Calculated properties

compound	space group	system	method	remark	result
hafnon (HfSiO4)	-	silicon-site rhodium	HSE06 hybrid DFT	-	highest thermodynamically stable charge state 2 e; lower end of the stable charge-state range -5 e
aqueous reaction in which a water molecule cleaves the B-O bond of B(OH)2-OSi(OH)3 (model cluster for borosilicate glass)	-	associative mechanism, in pure water, 4 extra water molecules treated explicitly	LC-ωPBE-D3(BJ)/SMD//B3LYP-D4	this method missed its lab check	reactant-complex free energy at 25 °C, referenced to the free reactants 12.7 kJ mol⁻¹; free energy of the B–O bond-forming transition state TS1 relative to the isolated reactants at 25 °C 42.2 kJ mol⁻¹; Gibbs free energy at 25 °C of adduct intermediate Int1 referenced to the infinitely separated reactants 29.0 kJ mol⁻¹; relative Gibbs energy of the adduct INT2 (25 °C, separated reactants as zero) 48.2 kJ mol⁻¹; ΔG(separated reactants → TS3, 25 °C) for B–O cleavage coupled with 2 H transfers 52.1 kJ mol⁻¹; relative free energy of the product complex (PC) at 25 °C, with the sum of the isolated reactants set to zero 17.6 kJ mol⁻¹
TaN	P-62m	(11-20) surface, ε-phase structure, 15.6 Å slab, relaxed in the 1×1 cell, cut between atomic planes 1.58 Å apart, with N outermost on one side and Ta on the other, on the side cut with Ta outermost, for the N atom 0.80 Å below the outermost atom	r2SCAN meta-GGA	may depend on the slab's thickness; r2SCAN probably overstates the clean faces' magnetism; the clean faces are a reconstruction, which may need heat to form	outward displacement from the ideal bulk position 0.31 Å; in-plane shift Δr∥ from the bulk lattice site 0.01 Å; q_Bader -1.75 e; shortest N-Ta interatomic distance 2.198 Å
hydroxylated alpha-Al2O3 (0001) carrying 15.3 × 10¹⁴ bridging OH/cm²	-	band of the O-H stretch of hydrogen-bonded OH bonded to two Al (the higher in wavenumber of 2 such; one mode per cell) at the reacting site before the step O-SiMe3* + Al2Me6 → O-Al2Me5* + SiMe4 (earlier: SiMe3(NMe2) binds at O-H and loses NMe2 as HNMe2), 1.4 nm² supercell	rev-vdW-DF2	such values missed their lab check in r2SCAN+rVV10	ω_harm 3725 cm-1